Simulation summary

Within HSEsol, the AlAu2Sr2(100) surface (space group Fdd2) (thickness t = 5.4 Å) is found to have a mean density of states in a window of roughly ±0.2 eV centred on E_F of 0.647 states/eV per atom. Within DFT-HSE06, the GaInSe3(010) surface (space group Cc) (thickness t = 11.9 Å) is found to have a surface energy γ of 0.3 J/m².